DFT-r2SCAN run on rhombohedral Mg3Rh4Si (R-3m) finished: unscreened Drude plasma energy = 5.50 eV, minimum unscreened plasma energy over polarizations = 5.42 eV, energy of the lowest-lying plasmon = 18.24 eV, quasi-static Q_LSPR (−ε1/ε2) at 633 nm = 0.23, fraction of incident sunlight absorbed by an opaque specimen = 39 %, visible light transmission (VLT) through a 10 nm film = 30 %
DFT-HSE06 run on LiPN2 (I-42d) finished: calculated energy gap = 5.14 eV
DFT-r2SCAN run on Ti2MoNi9 (P4/mmm) finished: magnetic moment at the Ti site = 0.05 Bohr magnetons, magnetic moment at the Mo site = 0.85 Bohr magnetons
DFT-r2SCAN run on Cs2PdIrO6 (P-3m1) finished: hole effective mass in the ab plane = 7.2 m_e, m*h,∥c = 3.4 m_e